{"formula": "intermetallic Zr2ReIn", "sg": "P4/mmm", "xc": "r2SCAN", "mass that the first step takes up as H2 [%]": 0.04}
{"formula": "intermetallic Sm3Au3Bi4", "sg": "I-43d", "case": "(310) face", "xc": "r2SCAN", "remark": "may be polar", "surface energy [J/m²]": 0.84}